First-principles data

Task: estimate the r2SCAN result for Hg2Mg3STe2Se2 (space group Pm).
Answer: excess enthalpy over a mechanical mixture of R3m Hg2Mg3SSe4 and R3m Hg2Mg3STe4 10.49 meV per atom